Calculated properties

## gas-phase dissociative electron attachment e⁻ + SiMe2(NMe2)2 → SiMe2(NMe2)⁻ + NMe2
CCSD(T)//ωB97X-D3(BJ) results
remark: not checked against measurements
thermodynamic energy threshold E_thr at 0 K: 3.27 eV